Computed values

α-aluminum(III) oxide (#167), nearest-neighbor Cl_O–N_O pair, charge +1, spin 1/2, about C1 symmetry, nucleus: Al with 5 O at 1.87 to 1.99 Å and 1 N at 1.93 Å, 1.93 Å from the atom with the most spin by PBEsol on HSE06 geometries => ²⁷Al nuclear quadrupole coupling constant (NQCC) -4.39 MHz, net spin within the atom's Voronoi cell 0.002 electrons
an extra Mg atom in amorphous Ru70Ta30, relaxed from the largest voids, mean over sites by DFT (r2SCAN) (remark: a learned potential made the glass) => Mg Bader charge at the local minimum 1.57 e, Bader volume of Mg at its equilibrium site 5.0 Å³, μ(Mg) at the equilibrium site 0 μ_B, d_NN of Mg at its relaxed site 2.52 angstrom
aqueous conversion of [Ta(C7H4O3)(OH)3(H2O)] (distorted octahedral, singlet, ligand bound by 1 carboxyl O and 1 phenolic O) to [Ta(C7H5O3)(OH)4(H2O)] (octahedral, singlet, ligand bound by 1 carboxyl O, protonated at phenolic O), balanced by liquid water; ligand, in any protonation state: salicylate by LC-ωPBE-D3(BJ)/SMD//B3LYP-D4 with no outer waters (remark: not checked against measurements) => standard Gibbs free energy change at 25 °C 19.6 kJ mol⁻¹
In-Ga-Zn oxide (amorphous, 2:1:2 metal atomic ratio), O atom (bonded to 2 In, 1 Ga and 1 Zn; 2.82 Å from the defect) at an O vacancy (charge 0; the missing O was bonded to 2 In, 1 Ga and 1 Zn; nearest metals Zn at 1.5 Å, Ga at 1.6 Å, In at 2.7 Å, In at 2.7 Å and Zn at 3.2 Å) by DFT (r2SCAN) (remark: not checked against measurements; a learned potential made the glass; with the core hole its sign may differ) => O 1s binding energy shift without final-state effects, relative to the O average in the defect-free film 0.41 eV, O 1s BE shift (initial state only, same atom, defective minus pristine) -0.01 eV
initially clean m-WO3(001) with an adsorbed HBr density of 0.9 × 10¹⁴ cm⁻², 1.08 nm² surface cell by r2SCAN+rVV10 (remark: from a provisional projection) => mean ICOHP in the starting surface of the tungsten–oxygen back bonds that remain intact, surface W subsequently bonded to 1 added Br -7.78 eV, back-bond strength as mean ICOHP after modification, intact W–O bonds of surface W bonded to 1 added Br -7.32 eV
reaction NH3* + F* → NH2* + HF* on Ru(0001) precovered with 11.8 F per nm², surface cell area 1.02 nm² by rev-vdW-DF2 (remark: this method missed its lab check on clean surfaces' barriers) => activation barrier with respect to the separately adsorbed reactants 1.61 eV
fluorinated (001)-oriented m-HfO2 slab with 7.6 bridge-bonded F atoms per nm², surface Hf atom (bonded to 3 O and 2 F, and to F of the adsorbate; 1.2 Å below the adsorbate-free surface's top heavy atom) beside reacted NF3 (split into NO (with O from the slab, with no bond to the surface) and 3 × F (on Hf)), coverage = 0.95/nm2 by r2SCAN on r2SCAN+rVV10 geometries (remark: one of several forms of this termination; the surface is metastable, as it has a lower form; other products may be lower) => ground-state q_Bader(Hf) 2.71 e, Bader charge of Hf with the core hole (hole charge included) 2.89 e
2H-tungsten(IV) selenide (#194), point defect V_W, total magnetic moment 2 μB for q = 0 and 3 μB for q = -1, metastable configuration at q = 0 by HISS + one-dimensional multiphonon theory with HSE06 coupling (remark: the spin is unsure; the carrier changes its orbital on the way; from an extrapolated curve; other routes probably dominate; such values missed their lab check badly, and real capture can be far faster) => direct non-radiative multiphonon capture cross-section for holes at 300 K, defect initially in charge state -1 8.6e-20 cm²
aqueous cleavage of the Si-Br bond of Si(SiH3)3-Br (a cluster model of silicon after a halogen's etch) by water (helped by F⁻), 1 M etchant, 3 more waters treated explicitly, associative channel by ωB97M-V/SMD//B3LYP-D4 (remark: this method missed its lab check; rough, as its top isn't a saddle) => ΔE‡_elec(gas) contribution to ΔG‡ (25 °C) -58.4 kJ mol⁻¹, continuum solvation component of the Gibbs free energy barrier at 25 °C 28.6 kJ mol⁻¹, ΔZPVE term in ΔG‡ (25 °C) 2.4 kJ mol⁻¹, ΔH_therm contribution to ΔG‡(25 °C) 4.0 kJ mol⁻¹
P21/c-phase ZrO2 with 3.12% of cation sites Y, 3.12% of cation sites Gd and 1.56% of O sites vacant to compensate charge, stress-free, Zr30YGdO63 SQS supercell, one configuration by hybrid DFT (HSE06) (remark: not checked against measurements) => smallest of the three pseudocubic lattice parameters 5.184 angstrom, intermediate pseudocubic lattice constant 5.208 angstrom, pseudocubic long-axis length 5.346 angstrom
product adduct in the gas-phase ligand-exchange reaction of Ti(CH3)2F2 with Al(CH3)3 to give Ti(CH3)3F and Al(CH3)2F, spin-zero state by PW6B95-D3(BJ)//ωB97X-D3(BJ) (remark: not checked against measurements) => enthalpy at 298 K with respect to the infinitely separated reactants -100.1 kJ mol⁻¹
the reaction Ir(CH2CHCH2)3* → Ir(CH2CHCH2)2* + CH2CHCH2* on Ir(100) by r2SCAN+rVV10//rev-vdW-DF2 (remark: the same calculation in rev-vdW-DF2 missed its lab check) => E_a from the adsorbed reactant 0.63 eV, transition-state energy relative to the gas-phase reactant -1.58 eV
zircon-type hafnium(IV) silicate, point defect Mn_Hf, charge 0, spin 3/2, about C2v symmetry, nucleus: O with 1 Si at 1.64 Å, 1 Mn at 1.91 Å and 1 Hf at 2.19 Å, 1.91 Å from the atom with the most spin, mean of 2 alike by r2SCAN on HSE06 geometries => quadrupolar coupling constant χ of oxygen-17 5.30 MHz, net spin within the atom's Voronoi cell -0.032 electrons
Mo(NH)I* rearrangement to Mo(HI)N* over Mo/N-terminated β-Mo2N(001) by r2SCAN+rVV10//rev-vdW-DF2 (remark: this method puts whole depositions too far uphill; the program warned about an electronic state) => ΔE_rxn (species adsorbed separately) 2.34 eV
heavily Mg-doped GaAlAs2 (P-4m2) with 3.12% substitution on the Al sublattice (3.4×10²⁰ cm⁻³), non-SOC calculation, ordered alloy host at its undoped r2SCAN lattice constants, periodic neutral impurity array by TASK on r2SCAN geometries (remark: the same calculation in HSE06 missed its lab check) => optical mass m_opt of the pristine host in the rigid-band approximation (RBA) at equivalent hole doping 0.464 mₑ, unscreened plasma energy of the undoped host in the rigid-band approximation at the same hole concentration 1.01 eV
decomposition of surface-bound SiH3F to surface-bound SiH3 and F on Si-terminated ZrSi2(021) (c < a < b) by RPBE//rev-vdW-DF2 (remark: DFT didn't follow the whole path) => E_a from the adsorbed reactant 0.71 eV, transition-state energy relative to the gas-phase reactant 0.72 eV